Calculated properties

DFT-PBE gives monoclinic Nb₃Mo₅N₈ [Cm] (uniaxial ε_[100] = +1.6%, ε⊥ = 0) a mean nearest-neighbour distance of 2.191 angstrom, a minimum first-shell distance around N of 2.175 angstrom and a longest N bond length in the first coordination shell of 2.249 angstrom.

DFT-r2SCAN gives tetragonal CsSnBrI₂ [P4/mmm] (keeping the CsGeBrI₂ lattice) a mean nearest-neighbour distance of 3.114 angstrom and an average distance from the Sn site to its 6 nearest neighbors of 2.914 angstrom.

PBE+D3(BJ) predicts that trigonal Se [P3221] (+1.6% uniaxial strain along [11-20], other dimensions held) has a mean nearest-neighbour distance of 2.440 angstrom, a minimum first-shell distance around Se of 2.440 angstrom and a longest Se bond length in the first coordination shell of 2.444 angstrom.

DFT-r2SCAN gives w-InN ((101̄0)-plane biaxial strain: -4.5%, cell clamped out of plane) a mean nearest-neighbour distance of 2.099 angstrom, a minimum first-shell distance around In of 2.099 angstrom and a longest In bond length in the first coordination shell of 2.111 angstrom.